First-principles data

r²SCAN predicts that PtPd2Al (Fmmm) (+2% uniaxial strain along [100]) has a volume of 14.7 Å³/atom.
OFR2 predicts that Li2BaCd2Ge2 (R-3m) has a theoretical energy band gap of 0.00 eV.
PBEsol gives NpH3 (P-3m1) (+3.6% biaxial strain in the (0001) plane, other dimensions held) a magnetic moment per atom of 0.00 Bohr magnetons per atom.
r²SCAN+D3(BJ) gives Hf3Te2Se (C2/m) a formation energy per atom of -0.93 eV per atom.
MS2 predicts that Pb5STe4 (R-3m) has a formation energy per atom of -0.40 eV per atom.
PBEsol gives MgCu2WN4 (I-42m) (-3% uniaxial strain along [100]) a volume of 11.8 Å³/atom.
PBEsol predicts that IrNi3Cu4 (Cmm2) has a mean density of states in a window of roughly ±0.2 eV centred on E_F of 1.205 states/eV per atom, a spin polarisation of the electronic states near the Fermi level of -30.44 %, a Hill shear modulus of 78.65 GPa, a VRH Young's modulus of 210.1 GPa, a largest local spin magnetic moment μ_spin of 0.257 μ_B and a Poisson's ratio (Voigt–Reuss–Hill average) of 0.336.
AM05 gives MgCdCoAs2O8 (P1) ((001) in-plane biaxial strain of +1.6%, no out-of-plane cell relaxation) a largest local spin magnetic moment μ_spin of 2.591 μ_B.
r²SCAN+rVV10 predicts that Ni2Cu2Al3 (I4mm) has a mean density of states in a window of roughly ±0.2 eV centred on E_F of 0.329 states/eV per atom.
r²SCAN gives Mg4SSe2Te (Pmm2) (at 2 GPa) (remark: doubtful) a directionally averaged hole effective mass (harmonic mean) of 0.652 m_0.
HSE06 predicts that Ga4N2AsSb (Pmm2) has a volume of 18.4 Å³/atom.
vdW-DF2 predicts that Ti2ZrSe4Te2 (P-3m1) has a volume of 28.5 Å³/atom.
r²SCAN gives Be2ZnSe3 (Cc) a formation energy per atom of -0.90 eV per atom.
MACE-MPA-0+D3(BJ) (machine-learned potential) gives Ga6As5Sb (P3m1) (using the Al6As5Sb cell parameters) a C44 of 29.51 GPa, a Poisson's ratio (Voigt–Reuss–Hill average) of 0.296, a longitudinal wave speed c_L in a polycrystal of 4.619 km s⁻¹, a polycrystalline shear wave velocity of 2.485 km s⁻¹ and a Debye temperature derived from elastic moduli of 288.0 K.
PBEsol predicts that BaSnCl4 (P4/mmm) has a directionally averaged hole effective mass (harmonic mean) of 1.280 m_0, a Hill shear modulus of 11.41 GPa, a VRH Young's modulus of 31.17 GPa, a C11 of 55.26 GPa and a C12 of 34.44 GPa.
PBEsol+DMFT gives Ni3CuAl3 (R3m) a theoretical energy band gap of 0.00 eV.